Within optB88-vdW, a neutral Hf vacancy in HfPtSe2Te2 (P3m1) (24-atom cell) is found to have an electronic density of states near the Fermi level (within about 0.4 eV) of 0.336 states/eV per atom. The (0 0 1) facet of monoclinic RuCo5 (P2/m) (12.4 Å film) was studied in PET-OMat-S (machine-learned potential), where its E_surf equals 2.2 J/m2. Within r2SCAN meta-GGA, a neutral N interstitial in rock-salt HfN (Fm-3m) (32-atom cell) is found to have an electronic density of states near the Fermi level (within about 0.4 eV) of 0.277 states/eV per atom. Within DFT (PBEsol), a (110) film of CoTi (about 8 Å thick, with Ga for the outermost Ti) is found to have an electronic density of states near the Fermi level (within about 0.2 eV) of 0.837 states/eV per atom, a spin polarization near EF of -3.52 % and a highest spin moment of any atom of 0.439 Bohr magnetons. Within DFT (PBEsol), monoclinic InGa4Al3Sb8 (Pm) is found to have an avg. distance from Sb to its 4 NNs of 2.676 angstrom. The (11-20) surface of CsICl2 (R-3m) (9.0 Å film) was studied in DFT-LDA, where its computed min. direct gap equals 2.099 eV. A selenium dopant on a tellurium site (Se_{Te}) (site 4 of 5) in monoclinic Cd2Mn3Te5 (Cm) (1 in 15) was studied in DFT (PBEsol) (remark: not the ground state; doubtful), where its substitutional energy equals -0.5 eV. The (10-10) facet of 2H-aluminum phosphide (6.7 Å film) was studied in LAK, where its EA equals 3.7 eV. orthorhombic CuInAl (Amm2) was studied in r2SCAN meta-GGA, where its electronic density of states near the Fermi level (within about 0.4 eV) equals 0.323 states/eV per atom. A 2D sheet of hexagonal BN (boron nitride) (P-6m2) (3 layers) was studied in revPBE, where its EA equals 1.2 eV. Experiment gives BN (cubic, F-43m) an electron affinity of -0.3 eV. trigonal MnVCS (P3m1) was studied in DFT (PBEsol), where its enthalpy of formation equals -0.4 eV per atom. Within RPBE, a neutral cadmium monovacancy (V_{Cd}) in spinel cadmium indate (28-atom cell, from the pure elements) (remark: doubtful: it includes the strain energy of another functional's geometry) is found to have an energy of formation of 5.1 eV.